DFT results

compound	symmetry	system	functional	remark	result
AlB2-type scandium diboride	P6/mmm	Se substituting for B, 1 in 16	DFT (PBEsol)	-	density of states within about 0.4 eV of the Fermi level 0.258 states/eV per atom
rutile ruthenium oxide	-	Ca substituting for Ru, 1 in 8	DFT (PBEsol)	-	density of states within about 0.4 eV of the Fermi level 0.593 states/eV per atom
Y5Si3	P63/mcm	Na substituting for Si, 16.7% Na	optB88-vdW	-	density of states within about 0.4 eV of the Fermi level 0.852 states/eV per atom
LaRuCoB2	I-4m2	neutral La vacancy, 25-atom cell	DFT (r2SCAN)	-	density of states within about 0.4 eV of the Fermi level 0.475 states/eV per atom
NbW3S6Se2	Imm2	Bi substituting for Se, 1 in 4	HSE06+D3(BJ)	doubtful: the cell isn't fully relaxed	density of states within about 0.4 eV of the Fermi level 0.264 states/eV per atom
Mn6CoPt	P4/mmm	-	EV93	doubtful	density of states within about 0.4 eV of the Fermi level 0.777 states/eV per atom; spin polarisation near the Fermi level -18.07 %; largest spin moment on one atom 2.905 μB
HfTa3C2	P63/mmc	neutral interstitial O, 48-atom cell	vdW-DF	-	density of states within about 0.4 eV of the Fermi level 0.533 states/eV per atom
NbSi4C5	P3m1	-	DFT (PBEsol)	-	density of states within about 0.4 eV of the Fermi level 0.238 states/eV per atom